Calculated properties

TiV4Fe5 in P4/mmm by r2SCAN+SOC => mL(Ti) with spins along the c direction -0.022 Bohr magnetons, orbital moment μL of Ti for spins parallel to the a axis -0.022 Bohr magnetons
Zr2CoAl3 in P6_3/mmc by r2SCAN+SOC => orbital moment μL of Zr for spins parallel to the a axis -0.013 Bohr magnetons
Fe2NiGaN in P4/mmm by r2SCAN+SOC => mL(Fe) with spins along the c direction 0.032 Bohr magnetons, orbital moment μL of Fe for spins parallel to the a axis 0.035 Bohr magnetons
TiNbV in P4/nmm by r2SCAN+SOC => mL(Ti) with spins along the c direction -0.013 Bohr magnetons, mL(Nb) with spins along the c direction -0.002 Bohr magnetons, orbital moment μL of Ti for spins parallel to the a axis -0.009 Bohr magnetons, orbital moment μL of Nb for spins parallel to the a axis 0.001 Bohr magnetons
MnCoNi2 in I4/mmm by r2SCAN+SOC => mL(Mn) with spins along the c direction 0.013 Bohr magnetons, orbital moment μL of Mn for spins parallel to the a axis 0.013 Bohr magnetons
MgMnRh2C in P4/mmm by r2SCAN+SOC => mL(Mn) with spins along the c direction 0.014 Bohr magnetons, mL(C) with spins along the c direction 0.002 Bohr magnetons, orbital moment μL of Mn for spins parallel to the a axis 0.021 Bohr magnetons, orbital moment μL of C for spins parallel to the a axis -0.001 Bohr magnetons
Mn2Pt3Zn in P4/mmm by r2SCAN+SOC => mL(Mn) with spins along the c direction 0.029 Bohr magnetons, orbital moment μL of Mn for spins parallel to the a axis 0.022 Bohr magnetons
CrPd9Sn2 in P4/mmm by r2SCAN+SOC => mL(Cr) with spins along the c direction 0.014 Bohr magnetons, orbital moment μL of Cr for spins parallel to the a axis 0.012 Bohr magnetons
PbFeO(BO3) in Pnma by r2SCAN+SOC => mL(Fe) with spins along the c direction 0.016 Bohr magnetons, orbital moment μL of Fe for spins parallel to the a axis 0.015 Bohr magnetons
MnCu5Zn6 in Immm by r2SCAN+SOC => Mn orbital moment for magnetization along the b axis 0.010 Bohr magnetons, mL(Mn) with spins along the c direction 0.011 Bohr magnetons
MoFe2GaN in P4/mmm by r2SCAN+SOC => orbital moment μL of Ga for spins parallel to the a axis -0.004 Bohr magnetons
MnNi4 in Immm by r2SCAN+SOC => Mn orbital moment for magnetization along the b axis 0.014 Bohr magnetons, orbital moment μL of Mn for spins parallel to the a axis 0.018 Bohr magnetons
Hf4Fe2Al5 in P2/m by r2SCAN+SOC => Fe orbital moment for magnetization along the b axis 0.034 Bohr magnetons, Fe orbital moment for magnetization along [1 0 −0.04] 0.046 Bohr magnetons
VMoPt6 in C2/m by r2SCAN+SOC => V orbital moment for magnetization along [−0.16 1 0.16] 0.058 Bohr magnetons, V orbital moment for magnetization along [1 0.43 0.77] 0.065 Bohr magnetons
Fe2Ir3Zn in P4/mmm by r2SCAN+SOC => mL(Fe) with spins along the c direction 0.106 Bohr magnetons, orbital moment μL of Fe for spins parallel to the a axis 0.098 Bohr magnetons
MoFe4Ni15 in P4/mmm by r2SCAN+SOC => orbital moment μL of Mo for spins parallel to the a axis 0.000 Bohr magnetons